DFT results

formula  space group  system  functional  result
6R-TaS₂  -  substitutional Ge impurity at the Ta site (site 2 of 2), 1 out of 8  r2SCAN+D3(BJ)  lattice parameter along the a axis 3.374 angstrom; c 35.91 angstrom; average distance from the impurity site to the 6 nearest atoms 2.614 angstrom; atomic volume change ΔΩ/Ω_0 2.340 %
Nb3Ru4In  R-3m  Pt substituting for Ru (next to 1 In, 7 Nb and 6 Ru), 1 in 16  DFT (r2SCAN)  lattice parameter along the a axis 4.468 angstrom; c 22.18 angstrom; average distance from the impurity site to the 14 nearest atoms 2.977 angstrom; atomic volume change ΔΩ/Ω_0 0.611 %